1. reaction Al(C2H5)(acac)* → Al(acac)* + C2H5* on Al/Ru-terminated RuAl(110), acac: acetylacetonate: optB88-vdW//rev-vdW-DF2 (remark: the same calculation in rev-vdW-DF2 missed its lab check) activation barrier from the adsorbed reactant 0.40 eV
2. reaction Ru(C2H5)Cp(CO)2* → Ru(C2H5)(CO)2* + (Cp)* on Ru(0001) precovered with 10.1 H per nm², surface cell area 1.59 nm²: RPBE//rev-vdW-DF2 (remark: the barrier may be too high, as the path starts above the reactants' lowest state; the search may have missed a lower arrangement of the layer; DFT didn't follow the whole path) activation barrier from the adsorbed reactant 1.48 eV, energy of the transition state relative to the gas-phase reactant 1.51 eV
3. reaction Ni(iPr-dad)* → Ni* + iPr-dad* on Ni/Si-terminated NiSi(010) (axes b < a < c), iPr-dad: 1,4-diisopropyl-1,4-diazabutadiene: optB88-vdW//rev-vdW-DF2 (remark: the same calculation in rev-vdW-DF2 missed its lab check; the surface itself rearranges) activation barrier from the adsorbed reactant 0.37 eV
4. CH₃CCHC(CH₃)O* → CH₃CCHCCH₃* + O* on the Al-terminated NiAl(100) surface: optB88-vdW//rev-vdW-DF2 (remark: the same calculation in rev-vdW-DF2 missed its lab check; a lower path, on which other bonds change too, may exist) activation barrier from the adsorbed reactant 0.33 eV
5. dissociation of adsorbed CH₃CH₂I into adsorbed CH₃CHI and H on Mo(110) with 1.7 preadsorbed ethylbenzene molecules per nm², 1.75 nm² cell, PhEt: ethylbenzene: optB88-vdW//rev-vdW-DF2 (remark: the same calculation in rev-vdW-DF2 missed its lab check on clean surfaces' barriers; the barrier may be far too high, as the path may not begin at the reactant's lowest pose; the layer rearranges into a higher form than its reference, and a lower one may exist; the search may have missed a lower arrangement of the layer; the path may rise further; only an estimate, as no saddle converged; further bonds break past the saddle; the top lies below the separated reactants or products) activation barrier from the adsorbed reactant 0.57 eV
6. elementary step Al(N(CH₃)₂)3Cl* → Al(N(CH₃)₂)2Cl* + N(CH₃)₂* over the Al-terminated (10-11) surface of Ni₂Al₃: RPBE//rev-vdW-DF2 activation barrier from the adsorbed reactant 0.53 eV
7. surface reaction Si₂Cl₆(ads) → SiCl₂SiCl₃(ads) + Cl(ads) on Co/Si-terminated CoSi(100) initially covered with CO at 3.4 per nm², surface cell area 1.17 nm²: r²SCAN+rVV10//rev-vdW-DF2 (remark: the same calculation in rev-vdW-DF2 missed its lab check on clean surfaces' barriers; the slab's lower magnetic state isn't used) activation barrier from the adsorbed reactant 0.09 eV, energy of the transition state less that on the clean surface, both relative to the gas 0.58 eV
8. SiF₄* → SiF₃* + F* on Si-terminated IrSi(011) (b < a < c) with 5.1 Cl nm⁻² preadsorbed, surface cell area 1.57 nm²: r²SCAN+rVV10//rev-vdW-DF2 (remark: the same calculation in rev-vdW-DF2 missed its lab check on clean surfaces' barriers; the layer rearranges into a higher form than its reference, and a lower one may exist) activation barrier from the adsorbed reactant 1.32 eV, reverse activation barrier from the separately adsorbed products 1.35 eV, energy of the transition state relative to the gas-phase reactant 1.02 eV, energy of the transition state less that on the clean surface, both relative to the gas 0.83 eV
9. reaction Rh(C2H4)2(acac)* → Rh(CH3C(O)CHC(CH2)O)(C2H4)2* + H* on Rh(111) precovered with 10.2 Si per nm², 1.57 nm² cell, acac: acetylacetonate: rev-vdW-DF2 (remark: this method missed its lab check on clean surfaces' barriers; the surface itself rearranges; a bond is so stretched that an adsorbate may be little more than its pieces; an adsorbed state may be short-lived) activation barrier from the adsorbed reactant 1.11 eV
10. CO loss from adsorbed Ir(hfac)(CO)₂, Ir(hfac)(CO)₂* → Ir(hfac)(CO)* + CO*, on Ir(111) at an Zn precoverage of 15.5 nm⁻², 1.61 nm² cell, hfac: hexafluoroacetylacetonate: r²SCAN+rVV10//rev-vdW-DF2 (remark: the same calculation in rev-vdW-DF2 missed its lab check on clean surfaces' barriers) activation barrier from the adsorbed reactant 1.26 eV, energy of the transition state relative to the gas-phase reactant -0.44 eV
11. reaction Hf(NH3)CpCl* → HfCpCl* + NH3* on Hf/N-terminated HfN(100): r²SCAN+rVV10//rev-vdW-DF2 (remark: the same calculation in rev-vdW-DF2 missed its lab check) activation barrier from the adsorbed reactant 0.17 eV
12. reaction Co(Me-amd)2* → Co(CH3NC(CH2)NCH3)(Me-amd)* + H* on Si-terminated CoSi2(111) precovered with 16.1 Si per nm², 1.49 nm² cell, Me-amd: N,N'-dimethylacetamidinate: optB88-vdW//rev-vdW-DF2 (remark: the same calculation in rev-vdW-DF2 missed its lab check on clean surfaces' barriers) activation barrier from the adsorbed reactant 1.41 eV, energy of the transition state relative to the gas-phase reactant -2.53 eV
13. H loss from Si₃H₈* to give SiH₃SiH₂SiH₂* and H* on the Si-terminated (10-12) facet of NbSi₂ already carrying 13.7 Si adatoms per nm², surface cell area 1.53 nm²: optB88-vdW//rev-vdW-DF2 (remark: the same calculation in rev-vdW-DF2 missed its lab check on clean surfaces' barriers; the layer has a lower arrangement that the search missed) activation barrier from the adsorbed reactant 0.76 eV, reverse activation barrier from the separately adsorbed products 1.73 eV, energy of the transition state relative to the gas-phase reactant 0.05 eV
14. the reaction MoO2Br2* → MoOBr2* + O* on Si-terminated Mo3Si(110) precovered with 3.7 N(CH3)2 per nm², 1.35 nm² cell: optB88-vdW//rev-vdW-DF2 (remark: the same calculation in rev-vdW-DF2 missed its lab check on clean surfaces' barriers; the layer rearranges into a higher form than its reference, and a lower one may exist; the search may have missed a lower arrangement of the layer) activation barrier from the adsorbed reactant 0.54 eV, energy of the transition state relative to the gas-phase reactant -2.08 eV, energy of the transition state less that on the clean surface, both relative to the gas 0.50 eV
15. reaction AlH3(N(CH3)3)* → AlH3* + N(CH3)3* on Al-terminated γ-TiAl(110) precovered with 7.3 Br per nm², surface cell area 1.37 nm²: RPBE//rev-vdW-DF2 (remark: the surface itself rearranges; the layer rearranges into a lower form than its reference; an adsorbed state may be short-lived; it may split as it lands; the layer has a lower arrangement that the search missed; the barrier may be too high, as the path starts above the reactants' lowest state; the saddle has no imaginary mode on a rigid slab; counts from the reactant's rearranged layer; the top may be too high, as its layer is in a higher form than the reactant's; may include a further rebuilding of the surface) activation barrier from the adsorbed reactant 1.05 eV
16. splitting of adsorbed SiCl₂N(CH₃)₂ into adsorbed SiClN(CH₃)₂ and one chlorine adatom on the silicon-terminated (210) face of HfSi (axis lengths b < c < a): rev-vdW-DF2 (remark: this method missed its lab check) activation barrier from the adsorbed reactant 0.00 eV
17. CNH₂* → CNH* + H* step on a θ-CuAl₂(101) slab with mixed Al/Cu termination: RPBE//rev-vdW-DF2 activation barrier from the adsorbed reactant 1.04 eV
18. reaction Ni(PF3)* → Ni* + PF3* on Ni-terminated δ-Ni2Si(100) (axes b < a < c) precovered with 8.6 SiCl per nm², surface cell area 1.05 nm²: r²SCAN+rVV10//rev-vdW-DF2 (remark: the same calculation in rev-vdW-DF2 missed its lab check on clean surfaces' barriers; the layer rearranges into a higher form than its reference, and a lower one may exist; the layer has a lower arrangement that the search missed) activation barrier from the adsorbed reactant 0.48 eV
19. breakdown of CHCCHCHC already adsorbed on platinum (111) into CCHCHC* and CH*: RPBE//rev-vdW-DF2 (remark: the saddle has no imaginary mode on a rigid slab) activation barrier from the adsorbed reactant 1.38 eV
20. fragmentation Ta(CH₃O)₄(a) → Ta(CH₃O)₃(a) + CH₃O(a) on (10-11)-oriented ε-TaN with nitrogen termination: RPBE//rev-vdW-DF2 activation barrier from the adsorbed reactant 0.49 eV
21. SiH₂Cl₂* → SiHCl₂* + H* on Si-terminated PtSi(011) (b < a < c) with 5.1 F nm⁻² preadsorbed, surface cell area 1.58 nm²: r²SCAN+rVV10//rev-vdW-DF2 (remark: the same calculation in rev-vdW-DF2 missed its lab check on clean surfaces' barriers) activation barrier from the adsorbed reactant 0.46 eV, reverse activation barrier from the separately adsorbed products 0.58 eV
22. reaction AlH3(N(CH3)3)* → AlH2(N(CH3)3)* + H* on Al-terminated Al3Ti(110) precovered with 17.1 Al per nm², surface cell area 1.4 nm²: rev-vdW-DF2 (remark: this method missed its lab check on clean surfaces' barriers; the saddle has no imaginary mode on a rigid slab) activation barrier from the adsorbed reactant 0.25 eV, energy of the transition state relative to the gas-phase reactant -0.66 eV, energy of the transition state less that on the clean surface, both relative to the gas 0.74 eV
23. SiCl₄* → SiCl₃* + Cl* over Si-terminated NiSi₂(111) in the presence of 3.5 CH₃ per nm², surface cell area 1.15 nm²: rev-vdW-DF2 (remark: this method missed its lab check on clean surfaces' barriers; the saddle is mainly another motion than the bond's breaking) activation barrier from the adsorbed reactant 0.89 eV, reverse activation barrier from the separately adsorbed products 1.75 eV, energy of the transition state relative to the gas-phase reactant 0.45 eV, energy of the transition state less that on the clean surface, both relative to the gas 0.24 eV